First-principles data

Compound & System & Functional & Remark & Surface-normal component of the infrared intensity per cell [km/mol] \\
\hline
low-cristobalite SiO$_{2}$(101) (single-silanol coverage: 4.9 nm⁻²) & band of the skeletal bend at Mo bonded to five C and O (mixed with the skeletal bend at C bonded to Mo and O; 2 modes per cell) at the reacting site after the step Mo(CO)6 → Mo(CO)5* + CO, computational cell 1.6 nm² in area & DFT-PBEsol & not checked against measurements; the product may have lower forms & 31 \\